DFT results

With r2SCAN, we obtain for NiGaAs (nickel gallium arsenide) (F-43m) a formation energy of -0.28 eV/atom.

With MACE-MPA-0 (machine-learned potential), we obtain for Ta2MoVC4 (C2/m) a formation energy of -0.41 eV/atom.

Calculations on Tm5DyMn6Si6 (Imm2) with PBE yield a formation energy of -0.50 eV/atom.

With LDA, we obtain for GeO2Zn (P4/nmm) a formation energy of -1.22 eV/atom.

Calculations on PtNi3Al4 (Pm) with PBEsol yield a formation energy of -0.68 eV/atom.

With PBEsol, we obtain for InBAsP (Pmm2) a formation energy of 0.14 eV/atom.

With LDA, we obtain for Pb2ZrTiO6 (lead zirconium titanium oxide) (P4/mmm) a formation energy of -2.71 eV/atom.

With PBE, we obtain for ErMn4C4 (erbium manganese carbide) (P42/nmc) a formation energy of 0.07 eV/atom.

With PBEsol, we obtain for Zr3N (zirconium nitride) (P6322) a formation energy of -1.14 eV/atom.

With PBE, we obtain for MgSc (R-3m) a formation energy of 0.02 eV/atom.

With LDA, we obtain for HfSnS4 (hafnium tin sulfide) (P-4m2) a formation energy of -1.00 eV/atom.

Calculations on AlCNb2 MAX phase (P63/mmc) with PBEsol (remark: doubtful: it includes the strain energy of another functional's geometry) yield a formation energy of -0.60 eV/atom.

Calculations on BaAl2ZrO6 (barium aluminum zirconium oxide) (P4/mmm) with r2SCAN (remark: doubtful: it includes the strain energy of another functional's geometry) yield a formation energy of -3.19 eV/atom.

Calculations on IrPdGe2 (iridium palladium germanide) (Pmc21) with TPSS (remark: doubtful: it includes the strain energy of another functional's geometry) yield a formation energy of -0.42 eV/atom.

With PBEsol, we obtain for a 2D sheet of TiTe2 (titanium telluride) a formation energy of -0.67 eV/atom.

With MACE-MPA-0 (machine-learned potential), we obtain for the Pt-Cu compound PtCu (Pm-3m) a formation energy of -0.11 eV/atom.

With WC, we obtain for BaPbTi2O6 (barium lead titanium oxide) (Cm) (remark: doubtful: it includes the strain energy of another functional's geometry) a formation energy of -2.79 eV/atom.

With vdW-DF2, we obtain for Pb2SnTiO6 (lead tin titanium oxide) (P4/mmm) (remark: doubtful: it includes the strain energy of another functional's geometry) a formation energy of -2.04 eV/atom.

Calculations on WVSn2S8 (C2/m) with PBEsol yield a formation energy of -0.54 eV/atom.

With r2SCAN, we obtain for Co2PSbZr2 (R3m) (remark: doubtful: it includes the strain energy of another functional's geometry) a formation energy of -0.86 eV/atom.

With SevenNet-0 (machine-learned potential), we obtain for W2ZrN3 (tungsten zirconium nitride) (Immm) (remark: doubtful: it relaxed to a cell whose proportions differ from the given one's by over 8%) a formation energy of -0.59 eV/atom.

Calculations on the Sm-Pd-Ga compound SmPdGa3 (I-4m2) with PBE yield a formation energy of -0.62 eV/atom.

With revPBE, we obtain for RuCo2Ag (P3m1) (remark: doubtful: it includes the strain energy of another functional's geometry) a formation energy of 0.30 eV/atom.

Calculations on clinopyroxene CoGeO3 (FM) with PBEsol yield a formation energy of -1.23 eV/atom.

Calculations on V2N3 (vanadium nitride) (P-3m1) with PET-OMat-S (machine-learned potential) yield a formation energy of -0.85 eV/atom.

With PBEsol, we obtain for NbZr2O6 (niobium zirconium oxide) (P-3m1) a formation energy of -3.13 eV/atom.

With LDA, we obtain for ScGa3Al4N8 (scandium gallium aluminum nitride) (Cm) (remark: doubtful: it includes the strain energy of another functional's geometry) a formation energy of -1.40 eV/atom.

With PET-OMat-S (machine-learned potential), we obtain for TiMoCu4 (F-43m) a formation energy of 0.13 eV/atom.

Calculations on Co7Zn6Ge2 (cobalt zinc germanide) (Fd-3m) with PBE yield a formation energy of -0.05 eV/atom.

With r2SCAN, we obtain for InGa2AlAs4 (indium gallium aluminum arsenide) (R3m) a formation energy of -0.46 eV/atom.

With PBE, we obtain for SrSnO3 (strontium tin oxide) (P3m1) a formation energy of -1.87 eV/atom.

With rVV10, we obtain for WHfS4 (tungsten hafnium sulfide) (P-6m2) a formation energy of -1.11 eV/atom.